DFT results

ordered Ga<sub>0.5</sub>Sc<sub>0.5</sub>N in P3m1 | DFT (PBE) | average volume per atom: 13 Å³ per atom